Computed values

zinc-blende gallium arsenide, (v(As)–H(i)) defect complex, charge +1, spin 1/2, about Cs symmetry, nucleus: As with 4 Ga at 2.44 to 2.48 Å, 2.48 Å from the atom with the most spin, mean of 2 alike by hybrid DFT (HSE06) (remark: this charge is never the stable one) -> eQV_zz/h at the ⁷⁵As nucleus 21.4 MHz, quadrupolar asymmetry parameter ηQ 0.60, Voronoi spin population of the atom 0.040 electrons, s contribution to the site's PAW-sphere spin magnetisation 0.003 electrons, integrated p spin density inside the atomic PAW sphere 0.015 electrons, integrated d spin density inside the atomic PAW sphere 0.002 electrons
near-interface N dangling bond back-bonded to three Ga atoms in HfO2/GaN(0001), 1.1 Å into the GaN from interface 2, the N face, (000-1), of GaN against HfO2, total charge 0, reaction: N• + H2 → N-H + H by r2SCAN+rVV10 + transition-state theory with a kT/h prefactor (remark: one path at one site in one model; the released atom ends up bonded, not free; not checked against measurements) -> log10 of the ZPE-corrected reverse rate constant in s⁻¹ at 125 °C 2.1, log10 of the ZPE-corrected reverse rate constant in s⁻¹ at 400 °C 6.8
indium-doped wurtzite GaN (33.3% of cation sites), (0001) film at +1% biaxial strain, one quasi-random Ga32In16N48 cell, uniform polarization reversal through the layered hexagonal structure by HSE06 on r2SCAN+rVV10 geometries (remark: not checked against measurements) -> energy barrier for polarization reversal 476.1 meV per formula unit
sinoite (disilicon dinitride oxide), (Al(Si)–v(N)) defect complex, charge +1, spin 1/2, about C1 symmetry, nucleus: Si with 1 O at 1.59 Å and 2 N at 1.69 Å, 3.12 Å from the atom with the most spin by DD-PBE0 on HSE06 geometries (remark: this charge is never the stable one; not fully relaxed; the isotropic part lacks core polarization) -> ²⁹Si Fermi contact term -138 MHz, b(²⁹Si) (A∥ = a + 2b) -19.7 MHz
an O vacancy with added H near the interface of amorphous Al2O3 on amorphous InGa3Zn2O8, 0.8 Å into the amorphous InGa3Zn2O8 from interface 2 by hybrid DFT (HSE06) (remark: one site in one model; a lower structure may be missing; the passivant doesn't stay bonded at the defect; includes a wider rearrangement of the stack; not checked against measurements) -> Eb(H) at constant q = +2 (vs. free H atom, Eb > 0 means bound) 0.64 eV, dissociation energy for release of a free H atom, EF = E_VBM of a-InGa3Zn2O8 5.56 eV, hydrogen binding energy (positive when bound, relative to the free atom) for a midgap Fermi level in amorphous InGa3Zn2O8 4.13 eV, hydrogen binding energy (positive when bound, relative to the free atom) for EF at the bottom of the conduction band of amorphous InGa3Zn2O8 2.70 eV
0.25 ML O(hcp)/Ru(0001)-(2×2), surface Ru atom (bonded to 9 Ru, and to O of the adsorbate; 1.1 Å below the adsorbate-free surface's top heavy atom) beside intact adsorbed AlMe2(OiPr), coverage 0.99 per nm² by r2SCAN on r2SCAN+rVV10 geometries -> ground-state QTAIM charge of Ru 0.20 e, q_Bader(Ru) with the core hole (hole charge included) -0.10 e
gaseous SiOCl2, name: dichlorooxosilicon by CCSD(T)//ωB97X-D3(BJ) (remark: not checked against measurements) -> VEA 0.36 eV, EA_ad 1.78 eV, vertical detachment energy of the anion 3.02 eV
monoclinic hafnia in P21/c, As(Hf), charge -2, spin 1/2, about C1 symmetry, nucleus: O with 3 Hf at 2.05 to 2.15 Å, 2.95 Å from the atom with the most spin by hybrid DFT (HSE06) (remark: this charge is never the stable one) -> ¹⁷O HFC principal value Aii (lowest in magnitude) -10.4 MHz, intermediate-magnitude principal value of the ¹⁷O hyperfine tensor -10.5 MHz, largest-magnitude principal value of the ¹⁷O hyperfine tensor -16.0 MHz, core-polarization contribution to the ¹⁷O isotropic hyperfine coupling constant 1.16 MHz
amorphous In-Ga-Zn oxide (In:Ga:Zn = 3:1:1), Zn atom (bonded to 4 O at 1.94 to 2.11 Å), defect-free, quenched sample 4 by HSE06 on r2SCAN geometries (remark: such values missed their lab check; a learned potential made the glass) -> ⁶⁷Zn C_Q 21.5 MHz
wz-ZnO with Ti and compensating vacancies on 2.08% and 2.08% of the cation lattice sites, respectively, stress-free, one quasi-random Zn46TiO48 cell, lowest unconstrained path found for polarization reversal in 48 formula units by HSE06 on r2SCAN+rVV10 geometries -> calculated band gap Eg (at the transition state) 2.53 eV
gas-phase reaction GaCl2(NHEt) → GaHCl2 + HN=CHMe by r2SCAN-D4//PBE0-D3(BJ) (remark: not checked against measurements) -> heat of reaction at 298 K (ΔH, negative if exothermic) 126.1 kJ mol⁻¹
clean (111) facet of Pt, inhibitor layer of butylphosphonic acid (bound by BuPO3H2 → PC4H10O3* + ½ H2), 1.67 nm² cell, 0.6 molecules per nm² by r2SCAN+rVV10 -> van der Waals surface coverage 0.24, D_max of the openings in the layer 8.9 Å, mean z_top of the molecules above the surface 4.7 Å
gaseous CoF(CO)3⁻, doublet, anion of: tricarbonylfluorocobalt by ωB97X-D3(BJ) -> Co–F separation 1.917 Å, shortest center-to-ligand Co-C distance 1.796 Å, maximum Co–C distance (central atom to ligand) 1.811 Å, min ∠C-Co-C 99 °, θ_max(C–Co–C) 116 °, minimum bond angle θ(C–Co–F) 111 °
amorphous Al2O3 surface with an OH density of 7.2 nm⁻², isopropoxodimethylaluminium adsorbed, 1.11 nm² cell by r2SCAN+rVV10 (remark: includes a surface proton's move; one patch of a glass that a learned potential made; the slab has a lower form) -> μ_cell(after adsorption) − μ_cell(before adsorption), positive for the positive end outward 0.06 e Å, zero-point energy correction to the adsorption energy 0.14 eV, adsorption entropy ΔS_ads at 250 °C and 1 bar, harmonic approximation -251 J/(mol K)
aqueous cleavage of the Sb-O bond of Sb(OH)2-OSb(OH)2 (a cluster model of the native oxide of a III-V compound of Sb) by HF, 3 further explicit waters, etchant at 1 mol/L, associative path by ωB97M-V/C-PCM//B3LYP-D4 (remark: this method missed its lab check; no saddle was found, so a constrained structure stands in for it) -> G_rel of the 3rd TS (Sb-O bond-breaking step, T = 25 °C, zero at isolated reactants) 12.3 kJ mol⁻¹
(110) face of tungsten with one molybdenum atom incorporated substitutionally in its first atomic layer by r2SCAN+rVV10 on rescaled rev-vdW-DF2 geometries (remark: the same calculation in rev-vdW-DF2 missed its lab check on pure metals) -> substitution energy E_sub (Mo on the W site, elemental solid reference states) -0.19 eV, impurity segregation energy, E(this site) − E(same site type 4.4 Å deep) -0.16 eV